Calculated properties

- indium zinc oxide (amorphous, 1 In per 3 Zn), O atom (bonded to 3 In and 1 Zn; to 3 In and 2 Zn without the defect; 2.62 Å from the defect) at an O vacancy (charge +2; the missing O was bonded to 3 In and 1 Zn; nearest metals In at 2.0 Å, In at 2.2 Å, In at 2.6 Å, Zn at 2.8 Å and Zn at 2.9 Å): DFT (r2SCAN) (remark: not checked against measurements; a learned potential made the glass; includes a lasting rearrangement of the glass; without the cell's charged background, about 0.2 eV higher per unit of positive charge; with the core hole its sign may differ) initial-state O 1s binding-energy shift (relative to its element's mean in the defect-free film) 0.13 eV, initial-state O 1s binding-energy shift (relative to the same atom without the defect) 0.18 eV
- a-InGaZnO4 (low density, 4.75 g/cc), O atom (bonded to 1 In, 1 Ga and 1 Zn; 3.70 Å from the defect) at interstitial H (charge +1; as a hydroxyl; nearest metals Zn at 2.3 Å, Zn at 2.4 Å, In at 2.6 Å, Zn at 2.7 Å and Ga at 2.9 Å): DFT (r2SCAN) (remark: such values missed their lab check; a learned potential made the glass) quadrupole coupling C_Q of ¹⁷O -2.06 MHz, field-gradient asymmetry η 0.60